{"formula": "tantalum vanadium carbide TaV3C4", "sg": "Pm-3m", "xc": "BEEF-vdW", "atomic volume [A^3/atom]": 9.7}
{"formula": "In6AlP7", "sg": "R3m", "xc": "r²SCAN", "lowest optical phonon frequency at Γ (imaginary shown as negative) [1/cm]": 32.55, "average lattice thermal conductivity at room temperature [W/(m K)]": 34.65, "κ_L perpendicular to c at room temperature [W/(m K)]": 38.79, "lattice thermal conductivity parallel to c (300 K) [W/(m K)]": 26.37, "orientation-averaged phonon thermal conductivity at room temperature for isotopically pure material [W/(m K)]": 34.84}
{"formula": "PtSe3TeZr", "sg": "P3m1", "case": "constrained to the HfZrSe3Te lattice", "xc": "r²SCAN+rVV10", "average DOS within approximately ±0.2 eV of the Fermi level [states/eV per atom]": 0.125}
{"formula": "cobalt zinc germanide Co2Zn2Ge", "sg": "P-3m1", "xc": "HSE12", "remark": "without LO-TO splitting", "maximum zone-center phonon frequency (no LO-TO splitting) [1/cm]": 290}
{"formula": "Sc-Ir-Au compound Sc4IrAu", "sg": "P4/mmm", "xc": "PET-OMat-S (machine-learned potential)", "incompressibility [GPa]": 79}
{"formula": "CsScSe2", "sg": "R-3m", "xc": "B3LYP", "calculated smallest direct gap [eV]": 3.293}
{"formula": "GeNb2GaSb2", "sg": "P-4m2", "xc": "HSE06", "ΔH_f [eV atom⁻¹]": -0.44}
{"formula": "Ag2ZnSn", "sg": "I-4m2", "xc": "MACE-MPA-0 (machine-learned potential)", "incompressibility [GPa]": 62}
{"formula": "Au-Cu-Sn compound AuCu5Sn2", "sg": "I4/mmm", "case": "constrained to the AuCu5Ga2 lattice", "xc": "HSE06", "average DOS within approximately ±0.2 eV of the Fermi level [states/eV per atom]": 0.211}
{"formula": "ZnIrF6", "sg": "R-3", "xc": "PBEsol", "atomic volume [A^3/atom]": 12.6}
{"formula": "GeMg2O8Si2", "sg": "C2", "xc": "HSE06", "calculated smallest direct gap [eV]": 6.641}
{"formula": "ordered Ba0.5Sr0.5PtGaSn2", "sg": "Amm2", "xc": "r²SCAN", "average DOS within approximately ±0.2 eV of the Fermi level [states/eV per atom]": 0.311}